compound & system & method & d(In–P) at the TS (bond formed) [Å] & d(In–H) at the TS (bond formed) [Å] & TS bond length of the P–H bond that is cleaved [Å] & minimum possible magnitude of the imaginary frequency at the saddle point [1/cm] \\
\hline
H-covered, 2×2-reconstructed GaP(001) surface & reaction InCH3(g) + H* → InH(CH3)* (insertion in a surface bond) at a surface P atom, a single H on every dimer, surface cell of 1.18 nm² & r2SCAN+rVV10 & 3.58 & 1.89 & 1.85 & 234 \\